Calculated properties

Experiment gives KTaO3 (Pm-3m) a band gap of 3.5 eV (perovskite, approximate).
Task: estimate the B3LYP result for KTaO₃ (No. 221) (geometry optimized with r2SCAN).
Answer: calculated band gap Eg 3.9 eV